With r2SCAN meta-GGA, we obtain for the Al adatom on Al/Y-terminated D019 Al3Y(10-10) (ideal cut, lowest-energy termination) (remark: this method missed its lab check on pure metals' adatoms) an E_m (∥ [001]) of 1.37 eV, a Q_∥ (E_f + E_m) for diffusion parallel to [001], stoichiometric crystal at 300 °C of 1.56 eV, a barrier height for migration crosswise to [001] of 2.51 eV and a ΔE_f + ΔE_m for diffusive transport perpendicular to [001], stoichiometric crystal at 300 °C of 2.69 eV.